First-principles data

| Formula | Space group | Functional | Total magnetic moment per atom [Bohr magnetons per atom] |
|---|---|---|---|
| GeTe2 | I-42d | HSEsol | 0.00 |
| monoclinic HfTi3N | No. 6 | r²SCAN | 0.00 |
| orthorhombic SrZn2O3 | No. 36 | r²SCAN | 0.00 |
| orthorhombic Y3Pd | No. 62 | r²SCAN | 0.17 |